DFT results

## H interstitial in amorphous In-Ga-Zn-O (In:Ga:Zn = 2:1:2), sample #1, 161 atoms
DD-PBE0 + transition-state theory with r2SCAN prefactors results
remark: a learned potential made the glass; the activation energy is too high, to judge by measurements
log10 of the defect diffusion coefficient in cm²/s for charge state +1 at 100 °C: -16.2
log10 of the defect diffusion coefficient in cm²/s for charge state +1 at 200 °C: -12.9
log10 of the defect diffusion coefficient in cm²/s for charge state +1 at 300 °C: -10.8
log10 of the defect diffusion coefficient in cm²/s for charge state +1 at 400 °C: -9.4

## interstitial H in amorphous In-Ga-Zn oxide (In:Ga:Zn = 1:3:6), mean over samples
HSE06 + transition-state theory with r2SCAN prefactors results
remark: a learned potential made the glass; the activation energy is too high, to judge by measurements
log10 of the defect diffusion coefficient in cm²/s at 100 °C, with the Fermi level at the CBM and trapping at charge -1: -17.1
log10 of the defect diffusion coefficient in cm²/s at 200 °C, with the Fermi level at the CBM and trapping at charge -1: -13.8
log10 of the defect diffusion coefficient in cm²/s at 300 °C, with the Fermi level at the CBM and trapping at charge -1: -11.6
log10 of the defect diffusion coefficient in cm²/s at 400 °C, with the Fermi level at the CBM and trapping at charge -1: -10.1

## oxygen vacancy in amorphous gallium–zinc oxide (Ga:Zn atomic ratio 1:1), sample #7, 162 atoms
DD-PBE0 + transition-state theory with r2SCAN prefactors results
remark: a learned potential made the glass; not checked against measurements
log10 of the defect diffusion coefficient in cm²/s at 100 °C, with the Fermi level at the CBM and trapping at charge 0: -42.5
log10 of the defect diffusion coefficient in cm²/s at 200 °C, with the Fermi level at the CBM and trapping at charge 0: -33.6
log10 of the defect diffusion coefficient in cm²/s at 300 °C, with the Fermi level at the CBM and trapping at charge 0: -27.8
log10 of the defect diffusion coefficient in cm²/s at 400 °C, with the Fermi level at the CBM and trapping at charge 0: -23.7

## V_O defect in amorphous InGaZnO4 with a low density of 5.24 g/cm³, sample-averaged
HISS + transition-state theory with r2SCAN prefactors results
remark: a learned potential made the glass; not checked against measurements
log10 of the defect diffusion coefficient in cm²/s for charge state +2 at 100 °C: -25.6
log10 of the defect diffusion coefficient in cm²/s for charge state +2 at 200 °C: -20.3
log10 of the defect diffusion coefficient in cm²/s for charge state +2 at 300 °C: -16.9
log10 of the defect diffusion coefficient in cm²/s for charge state +2 at 400 °C: -14.5

## interstitial hydrogen in amorphous indium zinc oxide (In:Zn = 5:1), sample #6, 174 atoms
HSE06 (relaxed in HSE06) + transition-state theory with r2SCAN prefactors results
remark: a learned potential made the glass; the activation energy is too high, to judge by measurements
log10 of the defect diffusion coefficient in cm²/s for charge state +1 at 100 °C: -18.6
log10 of the defect diffusion coefficient in cm²/s for charge state +1 at 200 °C: -14.9
log10 of the defect diffusion coefficient in cm²/s for charge state +1 at 300 °C: -12.4
log10 of the defect diffusion coefficient in cm²/s for charge state +1 at 400 °C: -10.7

## oxygen vacancy (V_O) in amorphous indium gallium zinc oxide with In:Ga:Zn = 3:1:2, sample #5, 168 atoms
HSE06 + transition-state theory with r2SCAN prefactors results
remark: a learned potential made the glass; not checked against measurements; the highest saddle's energy is only estimated
log10 of the defect diffusion coefficient in cm²/s at 100 °C, with the Fermi level at the CBM and trapping at charge 0: -15.2
log10 of the defect diffusion coefficient in cm²/s at 200 °C, with the Fermi level at the CBM and trapping at charge 0: -12.2
log10 of the defect diffusion coefficient in cm²/s at 300 °C, with the Fermi level at the CBM and trapping at charge 0: -10.4
log10 of the defect diffusion coefficient in cm²/s at 400 °C, with the Fermi level at the CBM and trapping at charge 0: -9.1

## an O vacancy in amorphous In-Ga oxide (In:Ga = 1:5), 180-atom sample no. 7
HISS + transition-state theory with r2SCAN prefactors results
remark: a learned potential made the glass; not checked against measurements
log10 of the defect diffusion coefficient in cm²/s for charge state +2 at 100 °C: -18.3
log10 of the defect diffusion coefficient in cm²/s for charge state +2 at 200 °C: -14.9
log10 of the defect diffusion coefficient in cm²/s for charge state +2 at 300 °C: -12.8
log10 of the defect diffusion coefficient in cm²/s for charge state +2 at 400 °C: -11.4

## interstitial hydrogen in amorphous indium zinc oxide (In:Zn = 2:1), sample #6, 168 atoms
r2SCAN + transition-state theory results
remark: a learned potential made the glass; the activation energy is too high, to judge by measurements
log10 of the defect diffusion coefficient in cm²/s for charge state +1 at 100 °C: -15.3
log10 of the defect diffusion coefficient in cm²/s for charge state +1 at 200 °C: -12.4
log10 of the defect diffusion coefficient in cm²/s for charge state +1 at 300 °C: -10.6
log10 of the defect diffusion coefficient in cm²/s for charge state +1 at 400 °C: -9.3

## interstitial hydrogen in amorphous indium gallium oxide (In:Ga = 2:1), sample #6, 180 atoms
HSE06 (relaxed in HSE06) + transition-state theory with r2SCAN prefactors results
remark: a learned potential made the glass; the activation energy is too high, to judge by measurements
log10 of the defect diffusion coefficient in cm²/s for charge state +1 at 100 °C: -20.1
log10 of the defect diffusion coefficient in cm²/s for charge state +1 at 200 °C: -16.1
log10 of the defect diffusion coefficient in cm²/s for charge state +1 at 300 °C: -13.5
log10 of the defect diffusion coefficient in cm²/s for charge state +1 at 400 °C: -11.6

## an O vacancy in amorphous In-Ga-Zn oxide (In:Ga:Zn = 1:2:1), 171-atom sample no. 3
r2SCAN + transition-state theory results
remark: a learned potential made the glass; not checked against measurements; corrected for the glass's own relaxation
log10 of the defect diffusion coefficient in cm²/s for charge state +2 at 100 °C: -21.9
log10 of the defect diffusion coefficient in cm²/s for charge state +2 at 200 °C: -17.6
log10 of the defect diffusion coefficient in cm²/s for charge state +2 at 300 °C: -14.7
log10 of the defect diffusion coefficient in cm²/s for charge state +2 at 400 °C: -12.7

## an O vacancy in amorphous In-Ga-Zn oxide (In:Ga:Zn = 1:3:2), 168-atom sample no. 7
HSE06 (relaxed in HSE06) + transition-state theory with r2SCAN prefactors results
remark: a learned potential made the glass; not checked against measurements; the highest saddle's energy is only estimated
log10 of the defect diffusion coefficient in cm²/s for charge state +2 at 100 °C: -19.2
log10 of the defect diffusion coefficient in cm²/s for charge state +2 at 200 °C: -15.4
log10 of the defect diffusion coefficient in cm²/s for charge state +2 at 300 °C: -13.0
log10 of the defect diffusion coefficient in cm²/s for charge state +2 at 400 °C: -11.2

## interstitial H in amorphous In-Ga-Zn oxide (In:Ga:Zn = 4:2:3), mean over samples
DD-PBE0 + transition-state theory with r2SCAN prefactors results
remark: a learned potential made the glass; the activation energy is too high, to judge by measurements
log10 of the defect diffusion coefficient in cm²/s at 100 °C, with the Fermi level at the CBM and trapping at charge -1: -20.4
log10 of the defect diffusion coefficient in cm²/s at 200 °C, with the Fermi level at the CBM and trapping at charge -1: -16.2
log10 of the defect diffusion coefficient in cm²/s at 300 °C, with the Fermi level at the CBM and trapping at charge -1: -13.5
log10 of the defect diffusion coefficient in cm²/s at 400 °C, with the Fermi level at the CBM and trapping at charge -1: -11.5